Calculated properties

Cd3SSe2 (space group P-3m1, trigonal), Sb replacing S (SbS), 1-in-4 replacement | LDA (VWN) | DOS near E_F (about ±0.4 eV): 0.270 states/eV per atom